Simulation summary

Crystal & Symmetry & Case & Method & Remark & Result \\
\hline
MgSc2Au2 & No. 127 & - & PET-OMat-S (machine-learned potential) & - & bulk modulus K 84 GPa \\
MgAlGaTe4 & No. 5 & - & HSE06 & - & harmonic average of the effective mass of holes over crystal directions 0.658 m_e; E_mix (ref. MgGa2Te4 and MgAl2Te4, both I-4) 1.258 meV per atom \\
Ga4Al2BP7 & R3m & Cd substituting for Ga (site 4 of 4), 1 in 16 & LDA & doubtful: the moment doesn't fit the electron count, so bands are partly filled on this k-mesh & M_tot per cell 0.555 μ_B; largest single-site spin moment (m_max) 0.140 μ_B \\
Mn2CoAl & No. 99 & (110) facet, 4.0 Å slab & PBEsol+SOC & doubtful: it includes the strain energy of another functional's geometry & E_surf 2.06 J/m² \\